Computed values

With PET-OMat-S (machine-learned potential), we obtain for hexagonal La$_3$Ag$_3$Si$_2$Ge in P$\bar{6}$2m, No. 189 a compression modulus of 66 GPa. Calculations on Rb2NiPbO4 in P2/m with CHGNet 0.3.0 (machine-learned potential) yield a compression modulus of 73 GPa. With DFT (r2SCAN), we obtain for tetragonal intermetallic Pt$_4$Zn$_3$Al in I4/mmm, No. 139 a compression modulus of 200 GPa. With MACE-MPA-0 (machine-learned potential), we obtain for tetragonal ordered ScW$_{0.5}$Mo$_{0.5}$ in P4mm, No. 99 a compression modulus of 92 GPa. With MACE-MPA-0 (machine-learned potential), we obtain for NbV8Mo in C2/m a compression modulus of 185 GPa. With PET-OMat-S (machine-learned potential), we obtain for orthorhombic intermetallic Zr$_5$Co in Cmmm, No. 65 a compression modulus of 94 GPa. With DFT (r2SCAN), we obtain for cubic magnesium tin oxide (Mg$_6$SnO$_8$) in Fm$\bar{3}$m, No. 225 a compression modulus of 142 GPa. Calculations on rhombohedral intermetallic V$_4$Cr in R$\bar{3}$m, No. 166 with MACE-MPA-0 (machine-learned potential) yield a compression modulus of 219 GPa. With rigid-ion Morse (force field), we obtain for orthorhombic zinc manganese oxide (Zn$_3$MnO$_4$) in Pmmm, No. 47 a compression modulus of 169 GPa. Calculations on tetragonal intermetallic Hf$_2$Co$_2$Pt in P4/mbm, No. 127 with PET-OMat-S (machine-learned potential) yield a compression modulus of 178 GPa. Calculations on Ti5Cd3 in Cmmm with hybrid DFT (HSE06) yield a compression modulus of 106 GPa. With PET-MAD-S 1.6 (machine-learned potential), we obtain for WMo2NbO8 in P2/m a compression modulus of 258 GPa. With SevenNet-l3i5 (machine-learned potential), we obtain for LaY2Fe9 in R-3m a compression modulus of 99 GPa. With PET-OMat-S (machine-learned potential), we obtain for tetragonal intermetallic LaCo$_2$Ga$_2$ in P4/nmm, No. 129 a compression modulus of 100 GPa. With PBEsol+U, we obtain for cubic perovskite barium zirconate a compression modulus of 163 GPa. Calculations on trigonal intermetallic Co$_5$Al$_3$ in P3m1, No. 156 with DFT (r2SCAN) (remark: doubtful) yield a compression modulus of 154 GPa. Calculations on CrFe2AuN in P4/mmm with DFT-PBEsol yield a compression modulus of 222 GPa. Calculations on trigonal intermetallic RuNi$_6$Ag$_3$ in P3m1, No. 156 with MACE-MPA-0 (machine-learned potential) yield a compression modulus of 150 GPa. With DFT (r2SCAN), we obtain for tetragonal hafnium molybdenum nitride (Hf$_4$MoN$_4$) in I4/m, No. 87 (fixed Hf$_4$ZrN$_4$ cell) a compression modulus of 199 GPa. Calculations on PSiF7 in P-1 with rVV10 yield a compression modulus of 11 GPa. Calculations on TaCo in P21/m with DFT-PBEsol (remark: doubtful: it relaxed to a cell whose proportions differ from the given one's by over 8%) yield a compression modulus of 249 GPa. With DFT-PBEsol, we obtain for trigonal ordered Rb$_{0.5}$K$_{0.5}$PbAs in P3m1, No. 156 a compression modulus of 23 GPa. With hybrid DFT (HSE06), we obtain for trigonal zirconium carbide (Zr$_6$C) in P$\bar{3}$1m, No. 162 a compression modulus of 107 GPa. With PET-OMat-S (machine-learned potential), we obtain for tetragonal intermetallic HfZnPd$_6$ in P4/mmm, No. 123 a compression modulus of 156 GPa.